First-principles data

C6H6CdN4O4 [#2] by r²SCAN+rVV10 shifted to the HSE06 gap → refractive index at 589 nm in a direction 18° from the a axis 1.67, index of refraction at 35° to the b-axis for a wavelength of 589 nm 1.83, refractive index n for 589 nm light polarised at 32° to the c axis 2.15
Ac3LiO9V2 [#5] by r²SCAN+U shifted to the HSE06 gap → refractive index at 589 nm in a direction 18° from the a axis 2.25, RI at 589 nm (along b) 2.34, refractive index n for 589 nm light polarised at 19° to the c axis 2.35
C14H8O2 [#14] by r²SCAN+rVV10 shifted to the HSE06 gap → RI at 589 nm (along b) 1.77, refractive index n for 589 nm light polarised at 18° to the c axis 2.21, refractive index at 589 nm in a direction 14° from the a axis 2.58
F6FeHg [#2] by r²SCAN+U shifted to the HSE06 gap → refractive index at 589 nm in a direction 53° from the a axis 1.76, refractive index n for 589 nm light polarised at 28° to the c axis 2.08, refractive index at 589 nm in a direction 44° from the a axis 2.37
C8K5N8Nb [#82] by r²SCAN shifted to the HSE06 gap → refractive index at 589 nm (E ⊥ c) 1.90, index of refraction along c at a wavelength of 589 nm 1.82
Mg2MoO7Se [#4] by r²SCAN shifted to the HSE06 gap → refractive index n for 589 nm light polarised at 44° to the c axis 1.86, RI at 589 nm (along b) 1.89, refractive index at 589 nm in a direction 36° from the a axis 1.90
Mo2O8PaSr [#82] by r²SCAN+U shifted to the HSE06 gap → refractive index at 589 nm (E ⊥ c) 2.71, index of refraction along c at a wavelength of 589 nm 2.08
Ge2Sr5Te2 [#64] by r²SCAN+rVV10 shifted to the HSE06 gap → refractive index n along [100] at λ = 589 nm 3.80, RI at 589 nm (along b) 3.72, index of refraction along c at a wavelength of 589 nm 4.11
CeFe2GeO6 [#12] by r²SCAN+U shifted to the HSE06 gap → refractive index at 589 nm in a direction 47° from the a axis 2.34, RI at 589 nm (along b) 2.36, refractive index n for 589 nm light polarised at 14° to the c axis 2.37
C6H2NF5 [#9] by r²SCAN+rVV10 shifted to the HSE06 gap → refractive index at 589 nm nearly normal to the ab plane 1.44, refractive index at 589 nm in a direction 4° from the a axis 1.82, RI at 589 nm (along b) 1.91
Na2CoAuO4 [Amm2] by r²SCAN+U shifted to the HSE06 gap → refractive index n along [100] at λ = 589 nm 2.35, RI at 589 nm (along b) 1.69, index of refraction along c at a wavelength of 589 nm 2.11
MgMoNiO9P2 [#62] by r²SCAN+U shifted to the HSE06 gap → refractive index n along [100] at λ = 589 nm 1.90, RI at 589 nm (along b) 1.92, index of refraction along c at a wavelength of 589 nm 1.94
SrThNb2O8 [I-4] by r²SCAN shifted to the HSE06 gap → refractive index at 589 nm (E ⊥ c) 2.11, index of refraction along c at a wavelength of 589 nm 2.04
C3H2N2O3 [#14] by r²SCAN+rVV10 shifted to the HSE06 gap → RI at 589 nm (along b) 1.62, refractive index at 589 nm nearly normal to the ab plane 1.65, refractive index at 589 nm in a direction 4° from the a axis 1.84
RbMgZnBr5 [C2/c] by r²SCAN+rVV10 shifted to the HSE06 gap → refractive index at 589 nm in a direction 9° from the a axis 1.81, RI at 589 nm (along b) 1.83, refractive index at 589 nm nearly normal to the ab plane 1.85
Na2O6PdTl2 [#12] by r²SCAN shifted to the HSE06 gap → refractive index at 589 nm nearly normal to the ab plane 2.17, refractive index at 589 nm in a direction 3° from the a axis 2.51, RI at 589 nm (along b) 2.56
IrLi2Na2O4 [#12] by r²SCAN shifted to the HSE06 gap → index of refraction at 8° to the b-axis for a wavelength of 589 nm 0.86, refractive index n for 589 nm light polarised at 8° to the c axis 1.83, 589 nm index of refraction with vibration direction approximately normal to (100) 1.94
Ca3Cr2O18Se6 [#167] by r²SCAN+U shifted to the HSE06 gap → refractive index at 589 nm (E ⊥ c) 1.95, index of refraction along c at a wavelength of 589 nm 1.83
C2H5N5 [#14] by r²SCAN+rVV10 shifted to the HSE06 gap → refractive index n for 589 nm light polarised at 5° to the c axis 1.54, 589 nm index of refraction with vibration direction approximately normal to (100) 1.82, RI at 589 nm (along b) 1.87
CaGeSn2Te4 [#10] by r²SCAN+rVV10 shifted to the HSE06 gap → refractive index at 589 nm in a direction 28° from the a axis 4.49, refractive index n for 589 nm light polarised at 48° to the c axis 5.13, RI at 589 nm (along b) 5.30
F5Mg2O2 [#65] by r²SCAN shifted to the HSE06 gap → refractive index n along [100] at λ = 589 nm 2.36, RI at 589 nm (along b) 2.44, index of refraction along c at a wavelength of 589 nm 1.44
BrCaCs2I3 [#71] by r²SCAN shifted to the HSE06 gap + SOC → refractive index n along [100] at λ = 589 nm 1.79, RI at 589 nm (along b) 1.81, index of refraction along c at a wavelength of 589 nm 1.82
C8H4FN3O3 [#2] by r²SCAN+rVV10 shifted to the HSE06 gap → index of refraction at 45° to the b-axis for a wavelength of 589 nm 1.50, refractive index at 589 nm in a direction 38° from the a axis 2.11, refractive index n for 589 nm light polarised at 19° to the c axis 2.37
Na3B3O5(OH)2 [Pnma] by r²SCAN shifted to the HSE06 gap → refractive index n along [100] at λ = 589 nm 1.54, RI at 589 nm (along b) 1.47, index of refraction along c at a wavelength of 589 nm 1.55